- ordered In0.5Al0.5Se (space group I4/mcm, tetragonal), (110) facet: r²SCAN surface energy per unit area 0.10 J/m2
- SnSe3 (space group P2_1/m, monoclinic), (100) facet: r²SCAN+rVV10 surface energy per unit area 0.28 J/m2
- Sc6InS3 (space group P21/m), (10-3) surface: r²SCAN surface energy per unit area 1.04 J/m2
- ordered BeTe0.5Se0.5 (space group P-4m2, tetragonal), (100) facet: r²SCAN+rVV10 surface energy per unit area 0.60 J/m2